formula	space group	functional	result
AlLiSi$_{2}$Sr$_{2}$	Ibam	r²SCAN	field gradient Vzz (Li) 0.06 ×10²¹ V/m²; field gradient's asymmetry (Li) 0.52; quadrupole coupling size (Li) 0.055 MHz; highest NQR line (Li) 0.029 MHz; field gradient Vzz (Sr) 2.40 ×10²¹ V/m²; field gradient's asymmetry (Sr) 0.98
AlCsTe$_{3}$	P2$_{1}$/c	r²SCAN+rVV10	field gradient Vzz (Cs) 3.41 ×10²¹ V/m²; field gradient's asymmetry (Cs) 0.86; quadrupole coupling size (Cs) 0.283 MHz; highest NQR line (Cs) 0.056 MHz; field gradient Vzz (Al) -0.63 ×10²¹ V/m²; field gradient's asymmetry (Al) 0.94
HgI$_{2}$Li$_{2}$S	Cmc2$_{1}$	r²SCAN+rVV10	field gradient Vzz (Li) -0.044 ×10²¹ V/m²; field gradient's asymmetry (Li) 0.60; quadrupole coupling size (Li) 0.042 MHz; highest NQR line (Li) 0.022 MHz; field gradient Vzz (S) -14.7 ×10²¹ V/m²; field gradient's asymmetry (S) 0.41
BiGa$_{5}$In$_{5}$	P$\bar{6}$m2	r²SCAN	field gradient Vzz (Bi) 14.7 ×10²¹ V/m²; field gradient's asymmetry (Bi) 0.00; quadrupole coupling size (Bi) 150 MHz; highest NQR line (Bi) 25.0 MHz